Simulation summary

| Crystal | Space group | Case | Theory | Calculated smallest valence-to-conduction band gap at the same k-point [eV] |
|---|---|---|---|---|
| ScGa2B3N6 | Cm | - | hybrid DFT (HSE06) | 3.988 |
| spinel CdAl$_2$O$_4$ | - | [001] axis strained uniaxially by +1.6% | HSE06@PBE | 4.380 |